DFT results

crystal, space group, system, method, remark, "log₁₀ c_eq (dissolved F atoms per host atom, T = 100 °C)", "log₁₀ c_eq (dissolved F atoms per host atom, T = 400 °C)", "log₁₀ c_eq (dissolved F atoms per host atom, T = 800 °C)"
hexagonal osmium, "P63/mmc, No. 194", "F at a vacancy trap site, vacancies in equilibrium, under 1 bar of F2, if no compound forms", r²SCAN+rVV10 on rescaled r²SCAN geometries, not checked against measurements, -44.5, -26.4, -18.0
cubic titanium carbide, "Fm-3m, No. 225", "F_i defect, F takes a site of C and pushes that atom out, under 1 bar of F2, if no compound forms", r2SCAN, "not checked against measurements; beyond the dilute limit, so only a formal value", 8.3, 3.0, 0.6